First-principles data

With PBEsol, we obtain for NpB12 in Fm-3m a plasma energy (carriers by spin, majority) of 1.2 eV, a states at Fermi level (carriers by spin, majority) of 0.54 per eV per atom, an electron phonon coupling lambda (carriers by spin, majority) of 0.056, a transport electron phonon coupling (carriers by spin, majority) of 0.079, a plasma energy (carriers by spin, minority) of 3.4 eV and a states at Fermi level (carriers by spin, minority) of 0.086 per eV per atom.
Calculations on Mg₂VSbO₆ in No. 146 (temperature: 600 K) with r2SCAN yield a lattice thermal conductivity (a) of 5.5 W/(m K), a lattice thermal conductivity (b) of 5.5 W/(m K) and a lattice thermal conductivity (c) of 5.9 W/(m K).